First-principles data

Within DFT-PBEsol, Ir substituting for Co in CoGaGe in Pnma (1 in 8) is found to have a substitutional energy of 0.20 eV.
Lead incorporated on the indium sublattice (Pb$_{\mathrm{In}}$) (site 2 of 5) in In$_{5}$GaSe$_{6}$ in No. 156 (1 in 20) was studied in MACE-MPA-0+D3(BJ) (machine-learned potential), where its substitutional energy equals 0.93 eV.
Chlorine incorporated on the phosphorus sublattice (Cl$_{\mathrm{P}}$) in V$_{3}$P in No. 223 (1 in 8) was studied in DFT (LDA) (remark: doubtful: it includes the strain energy of another functional's geometry), where its substitutional energy equals 3.34 eV.
Within PET-OMat-S (machine-learned potential), bromine incorporated on the tellurium sublattice (Br$_{\mathrm{Te}}$) (next to 3 Sc) in Sc$_{2}$GeSb$_{2}$Te$_{7}$ in No. 164 (1 in 21) (remark: doubtful: it includes the strain energy of another functional's geometry) is found to have a substitutional energy of -0.40 eV.